{"compound": "indium vanadate-III", "method": "r2SCAN+rVV10", "compression modulus [GPa]": 88, "measured": "bulk modulus = 69 GPa (CrVO4-type)"}
{"compound": "lanthanum(III) molybdate", "space_group": "C2/c, monoclinic", "method": "r2SCAN+U", "compression modulus [GPa]": 59}